First-principles data

| formula | symmetry | case | method | remark | result |
|---|---|---|---|---|---|
| triclinic ordered Sn0.4Si0.2Ge0.4 | P1, triclinic | - | PBEsol | - | lattice constant a 4.209 Å; lattice constant b 5.970 Å; lattice constant c 11.17 Å |
| tetragonal Cs2TaSI5 | I4mm, tetragonal | phosphorus-on-sulfur substitution, 1 in 4 | r²SCAN | - | lattice constant a 8.112 Å; lattice constant c 11.73 Å; mean distance from the doped site to its nearest neighbour 2.249 Å; change in volume per atom -0.100 % |
| triclinic In6AlP5Sb2 | P1, triclinic | arsenic-on-antimony substitution (site 1 of 2), 1 in 4 | r²SCAN | - | lattice constant a 4.234 Å; lattice constant b 7.320 Å; lattice constant c 12.71 Å; mean distance from the doped site to its 4 nearest neighbours 2.638 Å; change in volume per atom -1.505 % |
| cubic Mn2CoAl | F-43m, cubic | palladium-on-aluminum substitution, 1 in 8 | r²SCAN | doubtful: the run may have ended in a false, metastable or unconverged electronic or spin state | lattice constant a 5.889 Å; mean distance from the doped site to its 8 nearest neighbours 2.583 Å; change in volume per atom -0.900 % |